Calculated properties

Task: estimate the r2SCAN result for the C40 TaSi2(0001) / 7 atomic planes of N-terminated rock-salt TiN(111) / C40 TaSi2(0001) junction (listed from the bottom up, matched at 3:7:3 surface cells, strained by up to 3%, each crystal's close-packed rows turned from the last one's by 17° then 17°) (remark: an idealized interface).
Answer: net charge per unit area of the bottom TaSi$_{2}$ from Bader analysis 10.3 e/nm², net sheet charge density of the TiN (Bader partitioning) -20.6 e/nm² and areal net Bader charge of the upper TaSi$_{2}$ 10.3 e/nm²